SnGeS2 (Pmc2_1, No. 26), two-dimensional (2D) nanosheet, 1 layer by rev-vdW-DF2 (remark: doubtful) → ionisation energy 5.2 eV
Sc5InN6 (C2/m, No. 12), (100) surface plane, 6.8 Å film by rSCAN → ionisation energy 4.0 eV
MgHg2S2Se (P3m1, No. 156), (11-20) surface plane, 4.3 Å film by HSE06@PBE → ionisation energy 6.6 eV
InGaN2, (11-20) surface slab, about 8 Å thick (on the ordered crystal's own axes) by PBEsol → ionisation energy 5.3 eV
wurtzite CdTe (P6_3mc, No. 186), (11-20) surface plane, 13.8 Å film by LDA → ionisation energy 5.5 eV [lab value: CdTe (phase not stated): ionisation energy = 5.78 eV (photothreshold)]
HfTiO4 (P2_1/m, No. 11), (010) surface plane, 5.8 Å film by HSEsol → ionisation energy 8.8 eV
Li2AgCl3 (Immm, No. 71), (010) surface plane, 10.5 Å film by revPBE → ionisation energy 5.7 eV
1T-PtSe2 (P-3m1, No. 164), two-dimensional (2D) nanosheet, 1 layer by LDA → ionisation energy 5.8 eV
Ga2AlP3 (P3m1, No. 156), (11-20) surface plane, 3.8 Å film by LDA → ionisation energy 5.9 eV
La4S5O (Cm, No. 8), (010) surface plane, 6.4 Å film by PBE+D3(BJ) → ionisation energy 4.4 eV
1T-HfSe2, two-dimensional (2D) nanosheet, 4 layers by PBE+D3(BJ) → ionisation energy 5.4 eV
HfZrO4 (I-4m2, No. 119), (100) surface plane, 8.0 Å film by optB88-vdW → ionisation energy 7.0 eV
Ga3AsSb2 (Imm2, No. 44), (010) surface plane, 12.7 Å film by PBE → ionisation energy 4.6 eV
Sb2Se2Te (R-3m, No. 166), two-dimensional (2D) nanosheet, 2 layers by PBEsol+D3(BJ) → ionisation energy 5.3 eV
In3Al2P5 (I-4m2, No. 119), (100) surface plane, 6.1 Å film by PBE → ionisation energy 5.3 eV
Si, (111) surface plane, 9.4 Å film, hydrogen-capped by PBE → ionisation energy 4.8 eV
vacancy-ordered double perovskite Cs2TeI6, (111) surface plane, 13.4 Å film by PBE0@PBE → ionisation energy 6.5 eV
WSeTe (P-3m1, No. 164), two-dimensional (2D) nanosheet, 3 layers by PBE+D3(BJ) (remark: doubtful) → ionisation energy 4.1 eV